According to r2SCAN meta-GGA, H interstitial in amorphous Ga-Zn-O (Ga:Zn = 2:1) (charge state -1, H bonded to Ga (1.57 Å), closest O 2.73 Å away from H) (remark: a learned potential made the glass; this method's wavenumbers just missed their lab check) has a highest harmonic vibrational frequency of H of 1846 cm-1 and a net atomic charge of H from Bader analysis of -0.42 e.

At the harmonic transition-state theory on r²SCAN+rVV10//rev-vdW-DF2 level, the reaction CHCO* → CH* + CO* on Ir(211) (remark: the same calculation in rev-vdW-DF2 missed its lab check on barriers) shows a log10 k_fwd (s⁻¹) at 200 °C of 7.9, a log10 k_fwd (s⁻¹) at 300 °C of 9.0, a log10 k_fwd (s⁻¹) at 400 °C of 9.8 and a log10 k_b (s⁻¹ per site, unit coverages) at 300 °C of -2.5.

At the harmonic transition-state theory on rev-vdW-DF2 level, MoO(acac)* dissociation to Mo(acac)* + O* on the (110) surface of molybdenum (acac: acetylacetonate) (remark: this method missed its lab check on barriers; the barrier may be far too high, as the path may not begin at the reactant's lowest pose) shows a log10 k_fwd (s⁻¹) at 200 °C of 1.6, a log10 k_fwd (s⁻¹) at 300 °C of 3.6, a log10 k_fwd (s⁻¹) at 400 °C of 4.9 and a log10 k_b (s⁻¹ per site, unit coverages) at 300 °C of 5.6.

At the CCSD(T)//ωB97X-D3(BJ) level, the fragmentation of an isolated Ir(CO)(PH3) molecule into Ir(PH3)⁻ and CO upon electron attachment (remark: not checked against measurements; a ground state's spin is unsure) shows a 0 K thermochemical threshold energy of 1.60 eV.

At the HSE06 on r²SCAN+rVV10 geometries level, antipolar orthorhombic ZrO2 (Pbca) with 12.5% of the cations replaced by Y and 6.25% of the anions by F (stress-free, Zr28Y4O60F4 SQS supercell, one configuration) (remark: not checked against measurements) shows a calculated bandgap (counting any defect levels) of 5.46 eV.

According to r2SCAN meta-GGA, Ru on the Al site in ruthenium monoaluminide [Pm-3m] has a point-defect relaxation volume from a 108-site supercell calculation of 2.4 Å³, a QTAIM charge of the Ru antisite atom of 0.07 e and a Ru antisite magnetic moment of 1.42 μ_B.

At the ωB97X-D3(BJ) level, gaseous SiMe(NC4H8)⁻ (doublet, anion of: methyl(pyrrolidino)silicon) (remark: more diffuse functions might bind the anion more; the ion is at best metastable) shows a ZPVE of 4.218 eV.

According to r²SCAN+rVV10, a neutral C atom on Si's site in hydrogen-covered silicon (001)-2×1 surface with its in-plane lattice parameter changed by +3.0% (periodic surface cell, 2.51 nm²) has an average C–host bond length in the topmost atomic layer of 1.99 Å, a d_mean of the C–host bonds, C in the 2nd atomic layer of 2.00 Å, a mean length of the C atom's bonds to the host (in the third atomic layer (between the dimer rows)) of 2.06 Å, a mean length of the C atom's bonds to the host (in the third atomic layer (under a dimer row)) of 2.00 Å, a mean length of the C atom's bonds to the host (in the fourth atomic layer (between the dimer rows)) of 2.05 Å and a mean length of the C atom's bonds to the host (in the fourth atomic layer (under a dimer row)) of 2.01 Å.

At the transition-state theory on optB88-vdW//r²SCAN+rVV10 level, the reaction [C6H13S]* + HfCl4 → Cl* + [C6H13S]HfCl3 at a full inhibitor layer of hexanethiol (bound by HexSH → C6H13S* + ½ H2; 5.7 per nm²) on clean Ru(0001) (cell footprint 1.57 nm², gas pressure set to 10 Pa) (remark: not checked against measurements; from a constrained structure, not a true saddle; the separated products may be too high; the top may be a constrained point on the way into the layer; with estimated vibrations) shows a log10 of the net rate per site in s⁻¹ at 150 °C, ignoring competing reactions of -31.7, a log10 of the net rate per site in s⁻¹ at 250 °C, ignoring competing reactions of -25.8 and a log10 of the net rate per site in s⁻¹ at 350 °C, ignoring competing reactions of -21.7.

At the RPBE//rev-vdW-DF2 level, the cleavage of adsorbed SiH2N(CH3)2 into adsorbed SiHN(CH3)2 and one H adatom on the Si-terminated (021) face of TiSi2 in the C49 structure (lattice constants ordered a < c < b) (remark: not checked against measurements) shows a reaction energy with each species adsorbed separately of -0.53 eV.

At the r²SCAN+rVV10 level, O3 on θ-TaN(0001), clean Ta-terminated slab (coverage 1.12 per nm², reacted: split into 3 × O (on Ta), 2 O-O bonds opened) (remark: the surface is metastable, as it has a lower form) shows a length of the shortest adsorbate-to-surface O-Ta bond of 1.99 Å.

At the ωB97M-V/SMD//B3LYP-D4 level, B–O bond scission via acidic hydrolysis with H3O⁺(aq) in the B(OH)2–OSi(OH)3 cluster model of borosilicate glass (associative attack at 1 molar etchant, with 3 more water molecules included explicitly) (remark: this method missed its lab check; probably too high, as the hydronium must stay beside the bond) shows an effective activation Gibbs energy at 25 °C (maximum rise above the lowest preceding minimum, reactants included) of 75.5 kJ mol⁻¹, a decadic logarithm of the Eyring–Polanyi rate per bond in s⁻¹ at 25 °C with etchant at 1 mol dm⁻³ of -0.4 and a log_10 of the second-order transition-state theory rate constant per bond in M⁻¹ s⁻¹ (25 °C, dilute limit) of -0.4.